{"formula": "wurtzite CdSe", "sg": "P63mc", "case": "Pb on Cd's site", "xc": "HSE06", "shortest Pb–Se separation, defect charge +2 [Å]": 2.65, "off-centre displacement of the Pb atom at charge +2 [Å]": 0.02, "shortest Pb–Se separation, defect charge +1 [Å]": 2.77, "off-centre displacement of the Pb atom at charge +1 [Å]": 0.03}